NiCu [P4/nmm] by DFT-r2SCAN => mean Bader basin volume V_Bader of Ni 10.8 Å^3, mean Bader basin volume V_Bader of Cu 11.1 Å^3
Sc11Mg9Pd4 [Cmmm] by DFT-r2SCAN => mean Bader basin volume V_Bader of Sc 15.9 Å^3, mean Bader basin volume V_Bader of Mg 20.1 Å^3, mean Bader basin volume V_Bader of Pd 37.2 Å^3
Cr3PtN [P-4m2] by DFT-r2SCAN => mean Bader basin volume V_Bader of Cr 9.8 Å^3, mean Bader basin volume V_Bader of Pt 23.0 Å^3, mean Bader basin volume V_Bader of N 9.3 Å^3
ZrRu2Zn [P4/mmm] by DFT-r2SCAN => mean Bader basin volume V_Bader of Zr 12.1 Å^3, mean Bader basin volume V_Bader of Ru 18.3 Å^3, mean Bader basin volume V_Bader of Zn 12.3 Å^3
Rb2NaNp3O12 [R-3m] by DFT-r2SCAN => mean Bader basin volume V_Bader of Rb 31.4 Å^3, mean Bader basin volume V_Bader of Na 8.4 Å^3, mean Bader basin volume V_Bader of Np 13.4 Å^3, mean Bader basin volume V_Bader of O 17.3 Å^3
Y2Pt2Ga [C2/c] by DFT-r2SCAN => mean Bader basin volume V_Bader of Y 15.5 Å^3, mean Bader basin volume V_Bader of Pt 26.1 Å^3, mean Bader basin volume V_Bader of Ga 19.4 Å^3
Ag2FeSbO6 [P2_1/c] by r2SCAN+U => mean Bader basin volume V_Bader of Ag 14.4 Å^3, mean Bader basin volume V_Bader of Fe 7.8 Å^3, mean Bader basin volume V_Bader of Sb 8.9 Å^3, mean Bader basin volume V_Bader of O 11.7 Å^3
Nb2PtAu [I4/mmm] by DFT-r2SCAN => mean Bader basin volume V_Bader of Nb 13.9 Å^3, mean Bader basin volume V_Bader of Pt 19.8 Å^3, mean Bader basin volume V_Bader of Au 19.2 Å^3
NbCo [R-3m] by DFT-r2SCAN => mean Bader basin volume V_Bader of Nb 15.0 Å^3, mean Bader basin volume V_Bader of Co 13.2 Å^3
CaFe4Al8 [I4/mmm] by DFT-r2SCAN => mean Bader basin volume V_Bader of Ca 12.6 Å^3, mean Bader basin volume V_Bader of Fe 20.2 Å^3, mean Bader basin volume V_Bader of Al 12.4 Å^3
Cs2MnU2Te6 [C2/m] by r2SCAN+rVV10 => mean Bader basin volume V_Bader of Cs 40.4 Å^3, mean Bader basin volume V_Bader of Mn 14.8 Å^3, mean Bader basin volume V_Bader of U 22.8 Å^3, mean Bader basin volume V_Bader of Te 46.9 Å^3
NiRh2Te4 [C2/m] by DFT-r2SCAN => mean Bader basin volume V_Bader of Ni 12.3 Å^3, mean Bader basin volume V_Bader of Rh 17.5 Å^3, mean Bader basin volume V_Bader of Te 26.1 Å^3